{"formula": "Rb2NpSnSe4", "sg": "P2/m", "xc": "r2SCAN+rVV10", "mean Bader charge (Rb) [e]": 0.79, "mean Bader charge (Np) [e]": 1.89, "mean Bader charge (Sn) [e]": 0.98, "mean Bader charge (Se) [e]": -1.11}